Calculations on HfWTi2O8 (space group Pm) with GGA-PBE (remark: doubtful) yield a density of states within about 0.4 eV of the Fermi energy of 0.418 states/eV per atom.
With GGA-PBEsol, we obtain for HfNiGe2Si2 (space group C2, #5) a density of 8.002 g cm⁻³, a ⟨d_NN⟩ of 2.633 Å, a cell parameter a of 4.955 Å, a unit-cell edge length b of 8.182 Å, a lattice parameter c of 5.119 Å and an interaxial angle β in the conventional cell of 118.7 deg.
Calculations on YScAlN3 (space group P3m1, #156) with DFT-LDA (remark: doubtful: the gap is so narrow that the bands may be inverted) yield a harmonic average of the effective mass of holes over crystal directions of 0.421 m_e.
Calculations on CsTaS3 (space group P63mc) with PET-OMat-S (machine-learned potential) yield an atomic volume of 30.1 Å³ per atom.